First-principles data

| Compound | Symmetry | Case | Theory | Remark | Result |
|---|---|---|---|---|---|
| am-InGaZnO$_{4}$ | - | Zn atom (bonded to 4 O; 2.41 Å from the defect) at an O vacancy holding two H (charge 0; as two H on metals; the missing O was bonded to 1 In, 1 Ga and 1 Zn; nearest metals Ga at 1.9 Å, Zn at 2.3 Å, In at 2.5 Å, Ga at 2.8 Å and Ga at 3.1 Å) | DFT-r2SCAN | such values missed their lab check; a learned potential made the glass; includes a lasting rearrangement of the glass | ⁶⁷Zn C_Q -23.1 MHz; asymmetry η$_{Q}$ of the quadrupole coupling tensor 0.58 |
| HfO$_{2}$ | - | lattice O atom given an initial recoil energy, monoclinic baddeleyite structure, axes a < b < c, β = 99°, bonded to 4 Hf, 192-atom cell at 0 K, kicked along [1 0.07 0.37], 61° from pointing at a bonded neighbour, on a line that passes 0.9 Å from the O atom 2.8 Å ahead | r2SCAN molecular dynamics | not checked against measurements | stored energy E$_{stored}$ of the relaxed displacement damage from a primary knock-on atom of 27.1 eV 5.12 eV; stored energy E$_{stored}$ of the relaxed displacement damage from a primary knock-on atom of 29.7 eV 4.95 eV |
| the reaction cyclo[C(CH2CH3)(SiCl2)CHCHCHCH]* → (EtCp)* + SiCl2* on Si-terminated IrSi(011) (axes b < a < c) | - | - | rev-vdW-DF2 | this method missed its lab check | barrier height from the adsorbed reactant to the transition state 1.02 eV |
| hydroxylated α-cristobalite SiO$_{2}$(101) with 4.9 single silanols per nm² | - | reaction O-Zr(C5H5)(NMe2)2* + H2O + H2O → O-Zr(C5H5)(NMe2)(OH)* + HNMe2 + H2O (co-reactant's ligand exchange; following O-H* + ZrCp(NMe2)3 → O-Zr(C5H5)(NMe2)2* + HNMe2; the grafted Zr is bonded to one O of the surface), 1.63 nm² cell | transition-state theory on rev-vdW-DF2//r2SCAN+rVV10 | r2SCAN+rVV10 missed its lab check on barriers; a higher saddle may lie on the way; the products lie above the transition state | log10 k (s⁻¹) for barrier crossing from the adsorbed state, 100 °C 5.1; log10 k (s⁻¹) for barrier crossing from the adsorbed state, 200 °C 6.8; log10 k (s⁻¹) for barrier crossing from the adsorbed state, 300 °C 7.9; log10 k (s⁻¹) for barrier crossing from the adsorbed state, 400 °C 8.7 |
| SiCl<sub>2</sub>SiCl<sub>3</sub>(ads) → SiCl<sub>3</sub>(ads) + SiCl<sub>2</sub>(ads) on C54-phase TiSi<sub>2</sub>(111) with Si termination | - | - | harmonic transition-state theory on r2SCAN+rVV10//rev-vdW-DF2 | the same calculation in rev-vdW-DF2 missed its lab check on barriers | log10 k$_{fwd}$ (s⁻¹) at 200 °C 6.5; log10 k$_{fwd}$ (s⁻¹) at 300 °C 7.6; log10 k$_{fwd}$ (s⁻¹) at 400 °C 8.3; log10 k$_{b}$ (s⁻¹ per site, unit coverages) at 300 °C 5.4 |
| OH/H-terminated Si(100)-(2×1), one of each per dimer, with all OH groups on the same side of the dimer row | - | reaction O-H* + HfCl4 → O-HfCl3* + HCl (first ligand exchange), 1.18 nm² cell | rev-vdW-DF2//r2SCAN+rVV10 | r2SCAN+rVV10 missed its lab check on barriers | surface reaction barrier from the adsorbed reactant, E$_{act}$ 0.65 eV; energy of the transition state above the separated reactants -0.38 eV; reverse activation barrier measured from the adsorbed final state 0.25 eV; overall kinetic barrier for reaction and desorption (largest cumulative climb between any state and a later one) 0.65 eV |
| H-transfer step from adsorbed C$_{2}$H$_{2}$ to the Ru(10$\bar{1}$1) surface, C$_{2}$H$_{2}$* → CHC* + H* | - | - | optB88-vdW//rev-vdW-DF2 | not checked against measurements | reaction energy E$_{rxn}$, non-interacting separate adsorbates -0.20 eV |
| GeO2 on Ge(111) | - | Ge atom (bonded to 4 O at 1.73 to 1.75 Å; 3.7 Å into the amorphous GeO2 from the interface) in a stack | HSE06 ΔSCF | atoms' shifts narrowly missed their lab check; one small model of the interface; includes this model's interface dipole | core-level shift (CLS) of Ge 2p from its mean binding energy at interior sites of the germanium layer 2.18 eV |
| GaAs | No. 216 | interstitial zinc at the 30° Shockley partial with an gallium core, Burgers vector 1/6⟨112⟩, line along ⟨110⟩, glide plane (111), core structure: glide set, with its core atoms paired along the line, one defect per 16.0 Å of line | dielectric-dependent r2SCAN hybrid on r2SCAN geometries | the same calculation in r2SCAN missed its lab check in Si; the core shifts or is rebuilt, so it depends on the defects' spacing; includes the potential of a charged line, which depends on the cell | defect–dislocation interaction energy at defect charge q = +2, with attraction counted as positive 1.37 eV |
| bare Cu(111) | - | N atom (bonded to 2 C) of intact adsorbed 1,2,4-triazole, coverage 1.14 per nm² | PBEsol ΔSCF on r2SCAN+rVV10 geometries | its lab check passed, but had no case like this; a charge-transfer final state, so the main line may lie higher | E$_{B}$(N 1s) (E$_{F}$ = 0, calibrated to one experimental line) 399.29 eV |
| 4H-SiC | - | Ti–vacancy complex (Ti$_{Si}$–v$_{Si}$), 4H polytype, charge -3, spin 1/2, on the hexagonal site of Si and the quasi-cubic site of Si, about C1 symmetry, nucleus: C with 3 Si at 1.80 to 1.82 Å, 3.37 Å from the atom with the most spin | DD-PBE0 on HSE06 geometries | - | Voronoi spin population of the atom 0.071 electrons |
| bare (010) surface of NiSi (space group Pnma, b < a and b < c) | - | N atom (bonded to 2 C and Si, and to Si of the surface) of intact adsorbed SiH2(NMe2)2, coverage 0.89 per nm² | r2SCAN+rVV10 | the thin slab distorts; the surface is metastable, as it has a lower form | N-C bond distance 1.48 angstrom; N-Si bond distance 1.90 angstrom; N–Si bond length to the surface 1.94 angstrom; height relative to the topmost heavy atom of the surface before adsorption 2.0 angstrom |
| the gas-phase reaction Al(CH3)3 + Si(OH)(OSiH3)3 → Al(OSi(OSiH3)3)(CH3)2 + CH4 | - | second reactant: a molecular model of a lone silanol; surface modeled: silica | transition-state theory with Eckart tunneling on PBE0-D3(BJ)//ωB97X-D3(BJ) | not checked against measurements; overstated, as the saddle lies below the reactants | log10 of the bimolecular rate constant in cm³/(molecule·s) at 100 °C (high-pressure limit) -11.7; log10 of the bimolecular rate constant in cm³/(molecule·s) at 200 °C (high-pressure limit) -12.6; log10 of the bimolecular rate constant in cm³/(molecule·s) at 300 °C (high-pressure limit) -13.2; log10 of the bimolecular rate constant in cm³/(molecule·s) at 400 °C (high-pressure limit) -13.6 |
| zincblende GeSi | F-43m | Ce on the Ge site | DFT-r2SCAN | - | Bader charge of the Ce atom in charge state +1 1.42 e; Bader charge of the Ce atom in charge state 0 1.40 e; Bader charge of the Ce atom in charge state -1 1.41 e |
| pristine Mo(110) | - | C atom (in CH3Al; bonded to 3 H and Al) of the adsorbed product of the step AlMe2* → AlMe* + Me* (earlier: AlMe3 monomer dissociates at its bond to Me), coverage 0.89 per nm² | RPBE ΔSCF on r2SCAN+rVV10 geometries | not checked against measurements; the product may have lower forms; a charge-transfer final state, so the main line may lie higher | C 1s XPS chemical shift vs. gas-phase Al(CH3)3 (its C bonded to 3 H and Al), corrected by adding the work function of the surface without the adsorbate -1.37 eV |
| amorphous In-Ga-Zn oxide (In:Ga:Zn = 1:3:6) | - | O atom (bonded to 1 In and 3 Zn at 1.91 to 2.22 Å), defect-free, quenched sample 1 | DFT-r2SCAN | such values missed their lab check; a learned potential made the glass | ¹⁷O quadrupolar coupling constant C_Q -3.53 MHz; asymmetry η$_{Q}$ of the quadrupole coupling tensor 0.71 |
| a-InGaZnO (In:Ga:Zn = 3:1:1) | - | Zn atom (bonded to 4 O at 2.00 to 2.03 Å), defect-free, quenched sample 2 | r2SCAN with semicore states | such values missed their lab check; a learned potential made the glass; the sign means little, as η is near 1 | ⁶⁷Zn C_Q 13.3 MHz |
| initially clean α-Al$_{2}$O$_{3}$(0001) surface with 5.1 O atoms per nm² each replaced by 2 Cl | - | 1.37 nm² cell | r2SCAN+rVV10 | a rebuilt layer, which a real surface needn't reach | pre-modification mean Bader charge of surface Al that becomes bonded to 1 added Cl 2.58 e; post-modification mean Bader charge of surface Al bound to 1 added Cl 2.57 e; mean d(Al–O) of intact back bonds, pre-modification, surface Al receiving 1 added Cl 1.847 angstrom; mean bond distance from surface Al carrying 1 added Cl to its back-bonded O neighbours, intact bonds, after modification 1.853 angstrom |
| gas-phase dissociative ionization e⁻ + WOCl4(OMe2) → WOCl4⁺ + Me2O + 2 e⁻ | - | - | r2SCAN-D4//ωB97X-D3(BJ) | not checked against measurements | 0 K thermochemical threshold energy 10.87 eV |
| gas-phase reaction Hf(CH3O)(MeCp)2(CH3) + cyclo[NHSiH2NHSiH2] → Hf(cyclo[NSiH2NHSiH2])(MeCp)2(CH3) + CH3OH | - | second reactant: a molecular model of a silazane ring of two Si; surface modeled: silicon nitride | PW6B95-D3(BJ)//ωB97X-D3(BJ) | not checked against measurements; a structure keeps a stray imaginary mode; part of the path wasn't followed, so the barrier may be higher | enthalpy of activation at 298 K (singlet pathway, from separated reactants) 40.0 kJ mol⁻¹ |
| the reaction cyclo[CH2CH2CH2CHCH]* → cyclo[CH2CH2CHCHCH]* + H* on Co(0001) | - | - | r2SCAN+rVV10//rev-vdW-DF2 | not checked against measurements | reaction energy E$_{rxn}$, non-interacting separate adsorbates 0.00 eV |
| α-Ge | - | As–As complex (As$_{Ge}$–As$_{Ge}$), at the measured lattice, charge 0 | DFT-r2SCAN | - | Ge Bader charge averaged over 3 atoms located 2.7 Å from the center of the defect 0.10 e; Ge Bader charge averaged over 3 atoms located 3.7 Å from the center of the defect 0.10 e; Ge Bader charge averaged over 3 atoms located 4.4 Å from the center of the defect 0.03 e; Ge Bader charge averaged over 2 atoms located 4.5 Å from the center of the defect 0.00 e; Ge Bader charge averaged over 3 atoms located 5.0 Å from the center of the defect 0.01 e |
| the reaction HCOOH* → HCOO* + H* on Ir(211) | - | - | harmonic transition-state theory on RPBE//rev-vdW-DF2 | - | log10 k$_{fwd}$ (s⁻¹) at 200 °C 12.0; log10 k$_{fwd}$ (s⁻¹) at 300 °C 12.1; log10 k$_{fwd}$ (s⁻¹) at 400 °C 12.2; log10 k$_{b}$ (s⁻¹ per site, unit coverages) at 300 °C 2.1; log10 of the reactive sticking coefficient at 300 °C -0.7 |
| monoclinic ZrO2 | P21/c | Rh on Zr's site, net spin 3 μB at charge +2 and 2 μB at charge +1 | DD-r2SCAN | the same atoms are lower as another defect; the carrier changes its orbital on the way; the host also self-traps holes; from an extrapolated curve; such barriers missed their lab check, and real ones can be far lower | classical activation energy for hole capture at charge +1, from the CC diagram 0.02 eV |
| a-InGaZnO (In:Ga:Zn = 4:2:3) | - | 96 O atoms, defect-free, quenched sample 3 | LAK on r2SCAN geometries | such values missed their lab check; a learned potential made the glass | mean absolute ¹⁷O quadrupolar coupling constant C_Q over all sites 3.25 MHz; mean abs(C_Q) of ¹⁷O (46 sites, O–metal CN = 3) 4.35 MHz; mean abs(C_Q) of ¹⁷O (50 sites, O–metal CN = 4) 2.25 MHz |
| the reaction chain-C6* → CCCC* + C2* on Al/Co-terminated CoAl(110) | - | chain-C6: a chain of bare carbon atoms | harmonic transition-state theory on RPBE//rev-vdW-DF2 | the program warned about an electronic state; the barrier may be too low, as DFT didn't follow the whole path | log10 k$_{b}$ (s⁻¹ per site, unit coverages) at 300 °C 1.0 |
| amorphous Si3N4 with 4.3 NH2 and 4.3 NH per nm² | - | tetrakis(tert-butoxo)hafnium adsorbed on a full inhibitor layer of butanal (bound by butanal → C4H8O*; 0.9 per nm²), 1.16 nm² cell, gas at 10 Pa | transition-state theory on HSE06-D3(BJ)//r2SCAN+rVV10 | not checked against measurements; crowded by its periodic images; one patch of a glass that a learned potential made; the slab has a lower form; with estimated vibrations | log10 of the equilibrium site occupancy (fraction of sites) by the intact molecule at 250 °C, neglecting reactions -3.2 |